Calculations on D022 NbAl3 in I4/mmm (+1.2% uniaxial strain along [001]) with SevenNet-0 (machine-learned potential) yield a minimum optical phonon frequency ω_min at the Γ point (imaginary modes negative) of 120.9 cm^-1.